Calculated properties

| Formula | Symmetry | Case | Functional | Remark | E_vac − EF [eV] |
|---|---|---|---|---|---|
| YScGa | - | (100)-oriented film, about 8 Å thick (on the ordered crystal's own axes), with In for the outermost Ga | r2SCAN meta-GGA | - | 4.16 |
| Ni2InSn2 | - | (100)-oriented film, about 9 Å thick ({100} on the underlying tetragonal axes), with Bi for the outermost Sn | v2-sregTM | - | 4.10 |
| YCu4Zn2 | I4/mmm, no. 139 | (100)-oriented surface, 9.5 Å film | GGA-PBEsol | - | 4.27 |
| Ag3Ga2 | - | (0001) film, about 11 Å thick | TM | - | 4.04 |
| MgIr2Sn2 | P-3m1, no. 164 | (10-10)-oriented surface, 11.6 Å film | TM | - | 4.60 |
| Ga8Sn | I4/mmm, no. 139 | (110)-oriented surface, 6.1 Å film | GGA-PBEsol | - | 4.46 |
| Ta3Ru4Al | R-3m, no. 166 | (11-20)-oriented surface, 10.9 Å film | r2SCAN meta-GGA | - | 4.70 |
| Zr2VMnGe2 | P-4m2, no. 115 | (001)-oriented surface, 7.1 Å film | r2SCAN meta-GGA | doubtful | 3.18 |
| ZrCoSi | Pnma, no. 62 | (001)-oriented surface, 14.1 Å film | r2SCAN meta-GGA | - | 3.35 |
| YB2C | Pbam, no. 55 | (010)-oriented surface, 3.4 Å film | optB86b-vdW | - | 3.02 |
| Pd4NiAl5 | P4/mmm | (110) surface, 4.2 Å film | HSE06 hybrid DFT | - | 4.83 |
| In8Sn3 | C2/m | (100) surface, 5.1 Å film | GGA-PBEsol | - | 4.16 |
| MoCoNi2 | I4/mmm | (100) surface, 3.5 Å film | DFT-LDA | - | 4.94 |
| Ni5O8 | C2/m, no. 12 | (100)-oriented surface, 13.5 Å film | GGA-PBEsol | not the ground state | 5.54 |
| Ir2O2F3 | C2/c | (001) surface, 8.1 Å film | HSE06 hybrid DFT | - | 6.14 |
| YNi2Ga | R-3m | (10-10) surface, 11.8 Å film | GGA-PBEsol | - | 3.74 |
| Ba2SrAg | Pnma | (100) surface, 8.5 Å film | HSE06 hybrid DFT | - | 2.22 |
| La4Pd2Ag5 | P2/m, no. 10 | (100)-oriented surface, 22.1 Å film | mTASK | - | 2.76 |
| ReOF2 | C2/m | sheet, 2 layers | GGA-PBEsol | doubtful | 6.99 |
| Sc2In2GaN5 | C2/m, no. 12 | (100)-oriented surface, 4.6 Å film | BLYP | - | 4.26 |
| Nb3Ru | - | (010)-oriented film, about 9 Å thick ({110} on the underlying cubic axes), with Ta for the outermost Nb | r2SCAN meta-GGA | - | 4.64 |
| Ni3Cu | R-3m, no. 166 | (11-20)-oriented surface, 6.2 Å film | GGA-PBEsol | - | 4.65 |
| Ti8Ir2Ga | C2/m, no. 12 | (001)-oriented surface, 11.9 Å film | r2SCAN meta-GGA | - | 3.50 |
| Ta3Mo3C4 | P4mm, no. 99 | (110)-oriented surface, 8.8 Å film | r2SCAN+SOC | - | 3.89 |